Computed values

the bcc Mo(110) / C11b Re2Al(103) junction, listed from the bottom up, matched at 6:2 surface cells, strained by up to 2.8%, close-packed rows parallel; PBEsol + Landauer transport (remark: the same calculation in r2SCAN missed its lab check on sharp joins of pure metals; an idealized interface); resistance–area product (RA) 1.72 fΩ m²; mean reflection coefficient for electrons arriving from the bottom Mo layer 72.7 %; mean electron reflection probability for incidence from the upper Re$_{2}$Al 44.1 %; ballistic Landauer conductance per unit area 0.3398 ×10¹⁵ S/m²
C11b WSi2(110) / about 10 Å of melt-quenched TaN / C11b WSi2(110) junction, lowest-energy structure of 3 small-cell samples, stack written from bottom to top, close-packed directions parallel; PBEsol + Landauer transport (remark: the same calculation in r2SCAN missed its lab check on sharp joins of pure metals; a learned potential made the glass; sensitive to the cell, as the crystal has few channels); resistance–area product (RA) 15.8 fΩ m²; 1 − T̄ (T̄ = mean electron transmission probability) 68.5 %; ballistic Landauer conductance per unit area 0.04349 ×10¹⁵ S/m²
the bcc W(110) / 3.5 H atoms per nm² / bcc W(110) junction, listed from the bottom up, close-packed rows parallel; PBEsol + Landauer transport (remark: the same calculation in r2SCAN missed its lab check on sharp joins of pure metals; an idealized interface); resistance–area product (RA) 0.180 fΩ m²; 1 − T̄ (T̄ = mean electron transmission probability) 13.8 %; ballistic Landauer conductance per unit area 0.7670 ×10¹⁵ S/m²
fcc Cu(111) / melt-quenched W$_{2}$C (≈ 10 Å) / fcc Cu(111) trilayer, mean of 3 small samples, listed from the bottom up, close-packed rows parallel, the two leads twinned; r²SCAN + Landauer transport (remark: this method missed its lab check on sharp joins of pure metals; a learned potential made the glass); resistance–area product (RA) 2.40 fΩ m²
Σ3 (111)[1-10] symmetric tilt grain boundary (coherent twin) in fcc Au; LAK + Landauer transport (remark: the same calculation in r2SCAN missed its lab check); resistance–area product (RA) 0.0278 fΩ m²; 1 − T̄ (T̄ = mean electron transmission probability) 2.31 %; ballistic Landauer conductance per unit area 0.8303 ×10¹⁵ S/m²
FCC Ir (111) / C2/m CuAl (010) heterostructure, bottom-up sequence, lattice matching 21:2 (surface cells), largest strain 1.6%, in-plane rotation of close-packed rows 3° per successive crystal; PBEsol + SOC + Landauer transport (remark: the same calculation in r2SCAN missed its lab check on sharp joins of pure metals; an idealized interface); resistance–area product (RA) 1.35 fΩ m²; mean reflection coefficient for electrons arriving from the bottom Ir layer 77.0 %; mean electron reflection probability for incidence from the upper CuAl 35.2 %; ballistic Landauer conductance per unit area 0.4165 ×10¹⁵ S/m²
hcp Ru(0001) / AlAu2-terminated P21/m AuAl(101) junction, bottom-up sequence, lattice matching 10:2 (surface cells), largest strain 2.7%, in-plane rotation of close-packed rows 8° per successive crystal; LAK + Landauer transport (remark: the same calculation in r2SCAN missed its lab check on sharp joins of pure metals; an idealized interface); resistance–area product (RA) 2.23 fΩ m²; mean reflection coefficient for electrons arriving from the bottom Ru layer 82.5 %; mean electron reflection probability for incidence from the upper AuAl 49.5 %; ballistic Landauer conductance per unit area 0.2961 ×10¹⁵ S/m²
Σ31 (651)[-111] symmetric tilt grain boundary in bcc Nb; r²SCAN + Landauer transport (remark: this method missed its lab check; may depend on the cell's size); resistance–area product (RA) 0.482 fΩ m²; 1 − T̄ (T̄ = mean electron transmission probability) 47.4 %; ballistic Landauer conductance per unit area 0.9836 ×10¹⁵ S/m²
(33-62) twin boundary of MoP with the WC structure; LAK + Landauer transport (remark: the same calculation in r2SCAN missed its lab check on pure metals' clean boundaries); resistance–area product (RA) 3.47 fΩ m²; 1 − T̄ (T̄ = mean electron transmission probability) 67.8 %; ballistic Landauer conductance per unit area 0.1956 ×10¹⁵ S/m²
L12 Al3Sc(111) / 4 atomic planes of hcp Ti(0001) / L12 Al3Sc(111) junction, stacked bottom to top, 1:4:1 surface unit cells, max. strain 1%, parallel close-packed directions, aligned electrodes; r²SCAN + Landauer transport (remark: this method missed its lab check on sharp joins of pure metals; an idealized interface); resistance–area product (RA) 6.50 fΩ m²; 1 − T̄ (T̄ = mean electron transmission probability) 77.9 %; ballistic Landauer conductance per unit area 0.1198 ×10¹⁵ S/m²
the Si-terminated fluorite CoSi2(111) / 8.2 Cl atoms per nm² / Si-terminated fluorite CoSi2(111) junction, listed from the bottom up, close-packed rows parallel, the two leads aligned; PBEsol + Landauer transport (remark: the same calculation in r2SCAN missed its lab check on sharp joins of pure metals; an idealized interface; a lower structure may exist); resistance–area product (RA) 47.5 fΩ m²; 1 − T̄ (T̄ = mean electron transmission probability) 97.5 %; ballistic Landauer conductance per unit area 0.02056 ×10¹⁵ S/m²
Σ21 (541)[-111] symmetric tilt grain boundary in CsCl-type NiAl; LAK + Landauer transport (remark: the same calculation in r2SCAN missed its lab check on pure metals' clean boundaries); resistance–area product (RA) 0.682 fΩ m²; 1 − T̄ (T̄ = mean electron transmission probability) 41.4 %; ballistic Landauer conductance per unit area 0.6071 ×10¹⁵ S/m²
NiSi grain boundary (MnP structure type, asymmetric, 44°, planes (0 1 -3)/(0 2 -1)); PBEsol + Landauer transport (remark: the same calculation in r2SCAN missed its lab check on pure metals' clean boundaries; may not be converged); resistance–area product (RA) 1.97 fΩ m²; average reflection probability R for electrons incident from the (0 1 -3) grain 49.6 %; average reflection probability R for electrons incident from the (0 2 -1) grain 54.7 %; ballistic Landauer conductance per unit area 0.2640 ×10¹⁵ S/m²
fcc Cu(001) / bcc W(001) junction, bottom-up sequence, lattice matching 8:5 (surface cells), largest strain 0.5%, in-plane rotation of close-packed rows 18° per successive crystal; PBEsol + SOC + Landauer transport (remark: the same calculation in r2SCAN missed its lab check; an idealized interface); resistance–area product (RA) 1.37 fΩ m²; mean reflection coefficient for electrons arriving from the bottom Cu layer 63.1 %; average electron reflection coefficient, incident from the top W 49.4 %; ballistic Landauer conductance per unit area 0.4108 ×10¹⁵ S/m²
Σ29 (423)[11-2] symmetric tilt grain boundary in CsCl-type RuAl; PBEsol + Landauer transport (remark: the same calculation in r2SCAN missed its lab check on pure metals' clean boundaries); resistance–area product (RA) 1.01 fΩ m²; 1 − T̄ (T̄ = mean electron transmission probability) 58.2 %; ballistic Landauer conductance per unit area 0.5761 ×10¹⁵ S/m²
Σ5 (001) twist grain boundary in fluorite NiSi2; LAK + Landauer transport (remark: the same calculation in r2SCAN missed its lab check on pure metals' clean boundaries; a lower structure may exist); resistance–area product (RA) 4.76 fΩ m²; 1 − T̄ (T̄ = mean electron transmission probability) 70.1 %; ballistic Landauer conductance per unit area 0.1471 ×10¹⁵ S/m²